N₂H₄ over Ru(0001) partly covered by a (2×2) O adlayer of one-quarter monolayer in hcp threefold hollows, non-dissociative adsorption, θ = 0.99 nm⁻² by rev-vdW-DF2 → shortest bond from adsorbate N to surface Ru 2.19 Å